Formula; Symmetry; Case; Theory; Remark; Computed band gap E_g [eV]; measured
monoclinic NaOH; -; uniaxial [100] strain of -3%, laterally clamped; HSE06@PBE; -; 4.63; -
Be2LaN2Cl; P-6m2; -; HSE06@PBE; -; 3.08; -
Mg4SiGe; R-3m; -; PBE+D3; -; 0.17; -
MgZrInC; P-6m2; -; rev-vdW-DF2; -; 0.00; -
Na6NBi; P-6m2; -; PBEsol; -; 0.00; -
Ga3Al2P5; R3m; -; PBE0; -; 2.96; -
AlBNP; P-6m2; -; LDA; doubtful: the gap is so narrow that the bands may be crossed or inverted; 0.07; -
LiAlO2; P3m1; -; PBEsol; -; 2.07; -
SnSSe; -; 2D slab, in-plane uniaxial ε = -0.75%, ⊥ shortest lattice translation; HSE06@PBE; -; 1.55; -
BiFeO3; R3m; -; RPBE; -; 0.00; -
chalcopyrite CuGaTe2; I-42d; +0.75% uniaxial strain along [001]; PBE+D3; doubtful: the gap is so narrow that the bands may be crossed or inverted; 0.12; unstrained CuGaTe2 (chalcopyrite, I-42d): band gap 1.23 eV
NaAuRe2O8; I-4; at 6 GPa; PBEsol; -; 1.00; -